First-principles data

rhombohedral In$_2$Ga$_5$P$_3$Bi$_4$ in #160
functional: r2SCAN
volume per atom: 28.3 Å3/atom

orthorhombic HgZnS$_2$ in #26
functional: PET-OMat-S (machine-learned potential)
volume per atom: 23.4 Å3/atom